Calculated properties

crystal  space group  system  functional  remark  result
4H-SiC  P63mc  C on Si's site next to P on Si's site, 4H polytype, charge -1, C1 symmetry, local vibrational mode: the only one found about its light atoms, mainly a stretch of C-P  r2SCAN  further local modes may be missing; may lie within the host's longitudinal optical band  fractional contribution to the mode kinetic energy from a C neighbour 1.71 Å away from the P of the defect 0.74; KE(defect P)/KE(mode) 0.12
gaseous HfCp2F2  -  name: bis(cyclopentadienyl)difluorohafnium  G0W0@ωB97X-D3(BJ)//ωB97X-D3(BJ)  not checked against measurements  binding energy of occupied level 1, counted from the highest, with levels of like energy grouped 8.8 eV; binding energy of occupied level 2, counted from the highest, with levels of like energy grouped 9.3 eV; binding energy of occupied level 3, counted from the highest, with levels of like energy grouped 9.3 eV; binding energy of occupied level 4, counted from the highest, with levels of like energy grouped 9.9 eV; binding energy of occupied level 5, counted from the highest, with levels of like energy grouped 13.0 eV; binding energy of occupied level 6, counted from the highest, with levels of like energy grouped 13.2 eV
amorphous mixed oxide of indium, gallium and zinc in the atomic proportions 2:3:1  -  In atom (bonded to 6 O at 2.14 to 2.21 Å), quenched sample no. 7, free of defects  HSE06 on r²SCAN geometries  such values missed their lab check, which had only other elements; a learned potential made the glass  ¹¹⁵In nuclear quadrupole coupling constant (C_Q) 94 MHz
In-Ga-O in the amorphous phase (In:Ga at. ratio 1:1)  -  O atom (of a hydroxyl; neighbours Ga at 1.92 Å (which has 4 O), Ga at 1.98 Å (4 O); H at 0.977 Å; 0.98 Å from the defect) at interstitial H (charge +1; as a hydroxyl; nearest metals Ga at 2.4 Å, Ga at 2.5 Å, Ga at 2.5 Å, Ga at 2.6 Å and In at 3.2 Å), spectral broadening 1 eV, measured ZnO peak used as the energy calibration standard  LAK with a full core hole on r²SCAN geometries  not checked against measurements; a learned potential made the glass  σ_peak (O K-edge absorption, 1st of 2 peaks) 1.78 Mb; O K-edge absorption cross section at the 2nd of 2 peaks 1.13 Mb
β-Si3N4  P63/m  Bi on Si's site, charge -2, spin 1/2, about Cs symmetry, nucleus: N with 2 Si at 1.66 to 1.67 Å and 1 Bi at 2.39 Å, 2.39 Å from the atom with the most spin, mean of 2 alike  r²SCAN on HSE06 geometries  -  ¹⁴N nuclear quadrupole coupling constant -1.88 MHz; integrated spin magnetization in the atom's Voronoi volume 0.099 electrons
hydroxylated α-Al₂O₃ (0001) facet with bridge-bonded OH at a surface concentration of 15.3/nm²  -  C atom (in a molecule with no bond to the surface; bonded to 2 H and 2 C; one of 2 alike) of intact adsorbed tricarbonyl(1,3-cyclohexadiene)ruthenium, coverage = 0.73/nm2  HSE06 ΔSCF on r²SCAN+rVV10 geometries  its lab check passed, but had no case like this  C 1s core-level binding energy (CLBE, from the surface's pre-adsorption vacuum level, aligned to one measured peak) 289.80 eV
α-MoO₃ (010), clean surface  -  ligand transfer O* + POCl3 → O-POCl2* + Cl*, which hands Cl to a top Mo atom (originally bonded to 6 O), 1.29 nm² surface cell  rev-vdW-DF2//r²SCAN+rVV10  not checked against measurements; the slab may be too thin  intrinsic activation energy (relative to the adsorbed reactant) 2.06 eV; relative energy of the transition state, with the separated reactants as zero 1.69 eV; activation energy of the reverse reaction 1.32 eV; highest overall barrier between any state and a later state on the energy profile 2.06 eV
initially bare monoclinic WO3(001), after replacing 0.9 O per nm² by 2 F each  -  1.08 nm² cell  r²SCAN+rVV10  -  vacuum potential energy step change from the unmodified surface, relative to the deep-slab potential 0.27 eV
the reaction Co(acac)3* → Co(CH3C(O)CHC(CH2)O)(acac)2* + H* on Si-terminated CoSi2(111) precovered with 2.0 N(CH3)2 per nm²  -  1.49 nm² cell, acac: acetylacetonate  rev-vdW-DF2  -  d(C–H) at the transition state for the bond being cleaved 1.49 Å; magnitude of the imaginary frequency at the transition state in the rigid-slab approximation 1263 1/cm; net Bader charge of the adsorbate at the transition state -1.44 e; change in forward activation energy on including zero-point energy -0.20 eV
an extra Sb atom in amorphous NbN  -  relaxed from the largest voids, mean over sites  r2SCAN  this method missed its lab check; a learned potential made the glass; other atoms move most in some hops; the glass settled further at some sites; single hops understate the barrier to diffusion  min Em (single hop) 2.43 eV
HfSiO4  I41/amd  vacancy of Si, charge +2, spin 2, about Cs symmetry, nucleus: O with 1 Si at 1.63 Å and 2 Hf at 2.13 to 2.32 Å, 2.2 Å from the atom with the most spin  PBEsol on HSE06 geometries  a lower, rearranged state exists; the state is in doubt  isotropic ¹⁷O hyperfine constant A_iso -18.3 MHz; uniaxial hyperfine constant b of the oxygen-17 nucleus (A∥ = a + 2b) -5.84 MHz; integrated spin magnetization in the atom's Voronoi volume 0.152 electrons
2H-decorated Si vacancy near the Si₃N₄/Si(001) interface  -  Si side of interface 1, d = 1.2 Å  HSE06  one site in one model; includes a wider rearrangement of the stack; its rebonding leaves an atom further out short of a bond; not checked against measurements  binding energy (positive if bound) relative to 2 separate atoms of interstitial H 8.5 Å into the Si (Fermi level at the VBM of Si) 3.45 eV
Al₂MgO₄ spinel  Fd-3m  Bi at the Mg position  DD-RSH-CAM  -  zero-phonon line energy E_ZPL for capture of an electron by the defect with charge +2 6.17 eV; Franck–Condon shift for electron capture at charge +2 1.18 eV; average vibrational quantum for electron capture by a centre of charge +2 93 meV; lower bound on the HR factor for electron capture at charge +2 12.6; classical energy barrier to non-radiative electron capture by the defect in charge state +2 5.31 eV; luminescence band maximum for radiative capture of an electron by the defect with charge +2 5.00 eV
bare (110)-oriented molybdenum surface  -  C atom (bonded to H and 2 C, and to Mo of the surface; one of 2 alike) of intact adsorbed CpH, coverage = 0.89/nm2  r²SCAN on r²SCAN+rVV10 geometries  -  Q_Bader of C (ground state) -0.23 e; Q_Bader of C (final state, incl. core-hole charge) -1.25 e; number of electrons gained by the adsorbate on core-hole formation from Bader analysis, which overestimates the charge transfer 0.80
amorphous mixed oxide of indium, gallium and zinc in the atomic proportions 5:1:6  -  Zn atom (bonded to 5 O; to 4 O without the defect; 2.42 Å from the defect) at interstitial H (charge -1; as a hydroxyl; nearest metals Zn at 2.4 Å, Zn at 2.4 Å, Zn at 2.4 Å, Ga at 2.6 Å and In at 2.7 Å)  r2SCAN  not checked against measurements; a learned potential made the glass; it may ionize in a larger cell; metals trap two of the electrons, and in HSE06 such forms are almost never as stable as charge +1; includes a lasting rearrangement of the glass; without the cell's charged background, about 0.2 eV higher per unit of positive charge; with the core hole its sign may differ  initial-state chemical shift of the Zn 1s binding energy from its mean in the defect-free film -0.27 eV; change in the atom's initial-state Zn 1s binding energy on introducing the defect 0.03 eV
Ge(100)-(2×1) with singly Cl-capped dimer atoms and 18.8 O/nm² adsorbed  -  removal of one surface atom as GeCl(g), 1.28 nm² surface cell  RPBE//r²SCAN+rVV10  not checked against measurements; a rebuilt layer, which a real surface needn't reach; an upper bound  removal energy at the easiest site found, with any ligands taken from the surface 2.30 eV
In-Zn-O in the amorphous phase (In:Zn at. ratio 1:2)  -  O atom (bonded to 1 In and 3 Zn; 3.04 Å from the defect) at an O vacancy (charge +2; the missing O was bonded to 1 In and 3 Zn; nearest metals Zn at 1.6 Å, Zn at 2.2 Å, Zn at 2.2 Å, In at 3.2 Å and In at 3.3 Å)  HSE06 on r²SCAN geometries  such values missed their lab check; a learned potential made the glass; includes a lasting rearrangement of the glass  nuclear quadrupole coupling constant C_Q of ¹⁷O -3.91 MHz
Cu  Fm-3m  interstitial C paired with V substituting for Cu, supercell of 108 sites, pair distance 3.06 Å, 3 shared host neighbours, C with 6 neighbouring Cu  RPBE on rescaled r²SCAN geometries  not checked against measurements  binding energy Eb (positive values indicate an attractive interaction) 0.037 eV
zircon-type O₄SiZr  -  F-P pair (F_O–P_Si), charge +1, spin 1/2, about Cs symmetry, nucleus: O with 1 P at 1.54 Å and 2 Zr at 2.27 to 2.28 Å, 1.54 Å from the atom with the most spin  HSE06  this charge is never the stable one  isotropic ¹⁷O hyperfine constant A_iso -57.7 MHz; uniaxial hyperfine constant b of the oxygen-17 nucleus (A∥ = a + 2b) -15.3 MHz; ¹⁷O quadrupole coupling constant -5.25 MHz; η 0.49; integrated spin magnetization in the atom's Voronoi volume 0.085 electrons; s-orbital spin population in the atom's PAW sphere 0.007 electrons
bare Ti(0001)  -  surface Ti atom (bonded to H and 9 Ti; 0.1 Å below the adsorbate-free surface's top heavy atom) beside reacted EtOH (split into C2H5O (on Ti) and H (on Ti)), coverage 0.84 per nm²  r²SCAN ΔSCF on r²SCAN+rVV10 geometries  its lab check passed, but had no case like this; other products may be lower  Ti 2p3/2 binding energy (referenced to the Fermi level, calibrated to one measured line) 453.60 eV; EB(Ti 2p3/2) − EB(substrate Ti 2p3/2) -0.12 eV; initial-state term of ΔEB(Ti 2p3/2) relative to the substrate line -0.03 eV; Ti 2p3/2 core-level shift from the substrate line (final-state part only) -0.09 eV
amorphous mixed oxide of indium, gallium and zinc in the atomic proportions 3:2:1  -  O atom (bonded to 3 In and 1 Ga; 2.99 Å from the defect) (the lower in coupling of 2 such) at an O vacancy (charge 0; the missing O was bonded to 3 In and 1 Ga; nearest metals In at 1.9 Å, In at 2.1 Å, In at 2.4 Å, Ga at 2.4 Å and Ga at 3.7 Å)  r2SCAN  such values missed their lab check; a learned potential made the glass; it may ionize in a larger cell  nuclear quadrupole coupling constant C_Q of ¹⁷O -2.08 MHz; quadrupole asymmetry parameter η 0.78
elementary step Si₃H₈* → SiH₃SiH₂SiH₂* + H* on δ-phase Ni₂Si(100) in the b < a < c axis setting (Ni termination) with Cl pre-adsorbed at 5.7 per nm²  -  surface cell area 1.05 nm²  r²SCAN+rVV10//rev-vdW-DF2  the same calculation in rev-vdW-DF2 missed its lab check on clean surfaces' barriers  ETS relative to the gas-phase reactant -1.84 eV; transition-state energy relative to that on the clean surface, both referenced to the gas phase 2.09 eV
gaseous c-C3F6O  -  name: hexafluoropropylene oxide  G0W0@ωB97X-D3(BJ)//ωB97X-D3(BJ)  -  binding energy of occupied level 7, counted from the highest, with levels of like energy grouped 17.8 eV; binding energy of occupied level 8, counted from the highest, with levels of like energy grouped 18.5 eV; binding energy of occupied level 9, counted from the highest, with levels of like energy grouped 19.7 eV
Ia-3 In₂O₃ with 4.8×10²⁰ Hf atoms/cm³ occupying 1.56% of the In positions  -  neutral dopant in a periodic supercell, site coordinated by 6 O, undoped r2SCAN lattice parameters, site symmetry 2, without SOC  TASK on r²SCAN geometries  not checked against measurements; another form is close in energy, and other methods may prefer it  doping shift ΔEv of the lowest-energy component of the split VB edge -0.163 eV; spectral weight of the lowest VBM-derived level 11 %; valence band edge shift due to doping (second split component from the bottom) -0.010 eV; second-lowest-sublevel spectral weight of the split valence band edge Ev 86 %
all-amorphous HfO₂-on-InGaZnO₄ stack  -  Ga atom (bonded to 4 O at 1.79 to 1.92 Å; 2.7 Å from the defect's centre; 6.8 Å into the amorphous InGaZnO4 from the interface) at an O vacancy (charge +2; 6.3 Å into the amorphous InGaZnO4 from the interface) in a stack  r²SCAN ΔSCF on HSE06 geometries  atoms' shifts narrowly missed their lab check; one small model of the interface; includes a wider rearrangement of the stack; atoms move off their sites  Ga 2p core-level shift with respect to the mean binding energy in the interior of a-InGaZnO₄ without the defect 0.25 eV
the reaction CH3OH* → CH3* + OH* on Ir(111) precovered with 7.8 CO per nm²  -  1.03 nm² cell  r²SCAN+rVV10//rev-vdW-DF2  the same calculation in rev-vdW-DF2 missed its lab check on clean surfaces' barriers; the layer rearranges into a higher form than its reference, and a lower one may exist; a lower path, on which other bonds change too, may exist  energy barrier for the surface reaction from the adsorbed initial state 2.31 eV; Ea of the reverse step, with the products adsorbed apart as the reference 2.01 eV; ETS relative to the gas-phase reactant 1.66 eV; transition-state energy relative to that on the clean surface, both referenced to the gas phase 0.25 eV
gaseous MnH(CO)2  -  name: dicarbonylhydridomanganese  binary-encounter-Bethe (BEB) theory on G0W0 levels//ωB97X-D3(BJ)  not checked against measurements; a ground state's spin is unsure  kiz (Maxwellian, Te = 2 eV) 5.6e-16 m³/s; kiz (Maxwellian, Te = 3 eV) 3.1e-15 m³/s; kiz (Maxwellian, Te = 5 eV) 1.6e-14 m³/s; kiz (Maxwellian, Te = 10 eV) 7.2e-14 m³/s
the reaction MoO2Br2* → MoO2Br* + Br* on Si-terminated tetragonal MoSi2(112) precovered with 7.3 H per nm²  -  1.24 nm² cell  harmonic transition-state theory on optB88-vdW//rev-vdW-DF2  the same calculation in rev-vdW-DF2 missed its lab check on clean surfaces' barriers; the saddle has no imaginary mode on a rigid slab; the surface itself rearranges; the layer rearranges into a higher form than its reference, and a lower one may exist; may be too fast, as any rise to the separated fragments isn't counted  base-10 logarithm of the reaction probability per incident gas molecule at 300 °C, if not blocked by the layer 0.0
In-Zn-O in the amorphous phase (In:Zn at. ratio 1:3)  -  In atom (bonded to 6 O; 3.64 Å from the defect) at an O vacancy with one H 3.4 Å away (charge -1; as H on metal; the missing O was bonded to 3 In and 1 Zn; the metals nearest to the vacant site are In at 1.7 Å, Zn at 2.0 Å, Zn at 2.2 Å, Zn at 2.7 Å and Zn at 3.0 Å)  HSE06 on r²SCAN geometries  such values missed their lab check, which had only other elements; a learned potential made the glass; it may ionize in a larger cell; metals trap two of the electrons, and in HSE06 such forms are almost never as stable as charge +1  ¹¹⁵In nuclear quadrupole coupling constant (C_Q) 320 MHz
In-Zn-O in the amorphous phase (In:Zn at. ratio 5:1)  -  Zn atom (bonded to 5 O at 1.97 to 2.24 Å), quenched sample no. 7, free of defects  HSE06 on r²SCAN geometries  such values missed their lab check; a learned potential made the glass  QCC C_Q for Zn-67 -18.2 MHz
Si0.5Ge0.5(100)-(2×1), with one Cl on each dimer atom  -  Ru atom (bonded to 4 O) of intact adsorbed RuO4, coverage 0.82 per nm²  r²SCAN ΔSCF on r²SCAN+rVV10 geometries  not checked against measurements; one random arrangement of the alloy; at best metastable, as a reacted form is lower; a bond of the surface opens; less sure, as electrons probably drifted into a level that the hole pulls down; less sure for a transition metal in a compound  Ru 3d5/2 binding energy shift relative to Ru bonded to 4 O in gas-phase RuO₄ -5.86 eV; screening contribution to the Ru 3d5/2 binding energy shift with respect to Ru bound to 4 O atoms in gaseous RuO₄ -3.65 eV
pristine (001) facet of monoclinic-phase HfO₂  -  ordered monolayer of the thiol C6H5F9S (R-SH → RS* + H*, R = 1H,1H,2H,2H-perfluorohexyl, H* on a surface anion), surface density 2.53 molecules per nm², 2 in each cell  r²SCAN+rVV10 on rev-vdW-DF2 geometries  this kind of calculation missed its lab check; such changes were mostly too negative; the surface may rebuild to a lower form  work function change upon coating (vacuum level shift, no band bending) -0.08 eV